According to PBEsol, β-Sn [I41/amd] has a near-Fermi-level density of states (DOS, window half-width ≈ 0.2 eV) of 0.501 states/eV per atom and an average v$_F$ of 12.38 10⁵ m/s.

According to PBEsol, a neutral S antisite on the Sb site (SSb) in ullmannite NiSbS (24-atom supercell, referenced to the pure elements) has an E$_{form}$ of 0.58 eV.